Calculated properties

crystal; space group; theory; remark; result
BaMn2AsP; I4mm; r²SCAN shifted to the HSE06 gap; -; "calculated onset above band gap 0.17 eV; onset of direct absorption at 10 per μm 1.91 eV; direct absorption at 589 nm 18 per μm; efficiency of an ideal solar cell 0.5 μm thick by direct absorption 27.0 %"
ZnInAlO4; Cmcm, #63; DFT (r2SCAN); -; distance to the next valence band 0.25 eV
Sc2Ge; P4/nmm, #129; DFT (r2SCAN); -; "elastic constant (C11) 136 GPa; elastic constant (C12) 52.6 GPa; elastic constant (C13) 42.7 GPa; elastic constant (C33) 211 GPa; elastic constant (C44) 60.2 GPa; elastic constant (C66) 71.3 GPa"
Ti5Sn2N3; R-3m, #166; DFT (r2SCAN); -; "states at the Fermi level per eV per atom of its element (Ti 3d) 1.10; states at the Fermi level per eV per atom of its element (Sn 5s) 0.050; states at the Fermi level per eV per atom of its element (Sn 5p) 0.19; states at the Fermi level per eV per atom of its element (N 2p) 0.15"
TiFe2Al5; I4/mmm, #139; DFT (r2SCAN); -; "resistivity times mean free path along worst axis 34.1 ×10⁻¹⁶ Ω m²; spin polarisation of current 48 %"
Rh2SbTe2; P63/mmc, #194; hybrid DFT (HSE06); -; calculated band gap with spin-orbit coupling 0.00 eV
Al4As2O9; Pbam, #55; DFT (r2SCAN); -; mean electron effective mass 0.81 electron masses
ordered Mg0.5Cd0.5S; C2/m, #12; DFT (r2SCAN); -; elastic constant (C46) 8.4 GPa
LaZnIn3; I-4m2, #119; DFT (r2SCAN); -; "plasma frequency 3.52 eV; rms Fermi velocity 6.64 ×10⁵ m/s; resistivity times mean free path 28.3 ×10⁻¹⁶ Ω m²; lowest plasma frequency 2.76 eV; highest plasma frequency 3.84 eV; resistivity times mean free path along best axis 25.1 ×10⁻¹⁶ Ω m²"
TiCoCu; Cmcm; DFT (r2SCAN); metallic, and in good metals electrons carry most of the heat; "bulk over shear modulus 2.33; longitudinal sound speed 5.77 km/s; transverse sound speed 3.02 km/s; mean sound speed 3.37 km/s; Debye temperature 432 K; minimum lattice thermal conductivity 1.2 W/(m K)"
LaNi2Rh3; P6/mmm, #191; DFT (r2SCAN); -; bulk modulus 176 GPa
Sr2AlSnSe5; Cmc21, #36; r²SCAN+rVV10; -; "field gradient Vzz (Al) -1.10 ×10²¹ V/m²; field gradient's asymmetry (Al) 0.67; quadrupole coupling size (Al) 3.90 MHz; highest NQR line (Al) 1.09 MHz; field gradient Vzz (Sn) -4.28 ×10²¹ V/m²; field gradient's asymmetry (Sn) 0.43"
CrV3Sb2(PO4)6; P1; r²SCAN+U; -; electron mass (at 4° from c) 18 m_e
Ir2InB; Imm2, #44; DFT (r2SCAN); -; "colour CIELAB (L*) 76; colour CIELAB (a*) -1; colour CIELAB (b*) 5; colour CIELAB (C*) 5"
La8Ag2Sn; C2/m, #12; DFT (r2SCAN); -; formation energy -0.27 eV per atom
MoRu2; C2/m, #12; DFT (r2SCAN); -; resistivity times mean free path along worst axis 10.3 ×10⁻¹⁶ Ω m²